crystal & symmetry & functional & result \\
\hline
TbCu2Ge2 & #139 & r²SCAN & per-atom electron population of the occupied Tb(5d) states 2.3; mean energy of the filled terbium 5d states measured from the Fermi level -2.92 eV; per-atom electron population of the occupied Cu(3d) states 9.7; mean energy of the filled copper 3d states measured from the Fermi level -3.65 eV; per-atom electron population of the occupied Ge(4s) states 1.4; mean energy of the filled germanium 4s states measured from the Fermi level -9.43 eV \\
C$_{7}$H$_{13}$ClN$_{2}$O & P$\bar{1}$, no. 2 & r²SCAN+rVV10 & per-atom electron population of the occupied C(2p) states 2.9; centroid of the occupied C 2p PDOS (E$_{VBM}$ = 0) -5.32 eV; per-atom electron population of the occupied H(1s) states 0.6; centroid of the occupied H 1s PDOS (E$_{VBM}$ = 0) -5.74 eV; per-atom electron population of the occupied O(2p) states 4.5; centroid of the occupied O 2p PDOS (E$_{VBM}$ = 0) -4.57 eV \\
LaPd2Bi & Pmmn & r²SCAN & per-atom electron population of the occupied Bi(6s) states 1.6; mean energy of the filled bismuth 6s states measured from the Fermi level -11.45 eV; per-atom electron population of the occupied Bi(6p) states 3.4; mean energy of the filled bismuth 6p states measured from the Fermi level -3.12 eV \\
MoV$_{2}$Si$_{6}$ & C222, no. 21 & r²SCAN & per-atom electron population of the occupied V(3d) states 4.2; mean energy of the filled vanadium 3d states measured from the Fermi level -2.06 eV; per-atom electron population of the occupied Mo(4d) states 5.7; mean energy of the filled molybdenum 4d states measured from the Fermi level -3.24 eV; per-atom electron population of the occupied Si(3p) states 2.7; mean energy of the filled silicon 3p states measured from the Fermi level -4.85 eV \\
Ca2Pt4InSn3 & P-4m2 & r²SCAN & per-atom electron population of the occupied Sn(5s) states 1.5; mean energy of the filled tin 5s states measured from the Fermi level -7.93 eV; per-atom electron population of the occupied Sn(5p) states 2.9; mean energy of the filled tin 5p states measured from the Fermi level -3.48 eV \\
Gd$_{2}$NF$_{3}$ & Ibam, no. 72 & r²SCAN & per-atom electron population of the occupied F(2p) states 5.6; centroid of the occupied F 2p PDOS (E$_{VBM}$ = 0) -5.16 eV \\
KUB$_{2}$O$_{6}$ & R$\bar{3}$, no. 148 & r²SCAN+U & per-atom electron population of the occupied B(2p) states 1.0; centroid of the occupied B 2p PDOS (E$_{VBM}$ = 0) -4.75 eV; per-atom electron population of the occupied O(2p) states 4.8; centroid of the occupied O 2p PDOS (E$_{VBM}$ = 0) -3.17 eV \\
Ca2Sc3Ge4 & Pnma & r²SCAN & per-atom electron population of the occupied Sc(3d) states 1.8; mean energy of the filled scandium 3d states measured from the Fermi level -1.98 eV; per-atom electron population of the occupied Ge(4s) states 1.5; mean energy of the filled germanium 4s states measured from the Fermi level -8.58 eV; per-atom electron population of the occupied Ge(4p) states 3.5; mean energy of the filled germanium 4p states measured from the Fermi level -2.38 eV \\